Simulation summary

With HSE06, we obtain for an As substitutional on O (As_O) (4-fold site) in pyrochlore-type In₂Si₂O₇ (sublattice concentration 1/28) (remark: doubtful: it includes the strain energy of another functional's geometry) a substitution energy of 9.4 eV.
With revTPSS, we obtain for a Mo substitutional on Ti (Mo_Ti) in AlTi₂C MAX phase (#194) (sublattice concentration 1/16) (remark: doubtful: it includes the strain energy of another functional's geometry) a substitution energy of 0.6 eV.
With PBEsol, we obtain for the (110) intermetallic Pt₃Au surface (#47) (11.4 Å thick film) a surface formation energy of 1.6 J/m^2.
Calculations on Al₄NAs₃ (#5) with AM05 yield a N(E) within ~0.4 eV of E_F of 0.147 states/eV per atom.
Calculations on the (112̄0) intermetallic Ag₄Al₃ surface (#160) (5.8 Å thick film) with r2SCAN yield a work function of 4.2 eV.
Calculations on neutral antisite Cu on the La sublattice (Cu_La) in intermetallic CaLa₂Cu₂Al₇ (#12) (36-atom simulation cell, with respect to the elemental phases) with PET-MAD-S 1.6 (machine-learned potential) yield an E_f of 1.9 eV.
With PBEsol, we obtain for Co4P4Te3Se (Pc) a G_H of 99.15 GPa, an aggregate Young's modulus Y (VRH) of 240.1 GPa, a max. Γ phonon freq. (computed cell) of 432.8 1/cm, a CoPSe–CoPTe mixing energy (Pbca endmembers as reference) of 18.31 meV/atom, a ν_VRH of 0.211 and a longitudinal sound speed in the polycrystalline material of 6.141 km/s.
Calculations on the (001) face of K₂IrBr₆ (potassium iridium bromide) (#12) (5.9 Å thick film) with HSE06 yield a maximum local spin moment of 0.687 μB.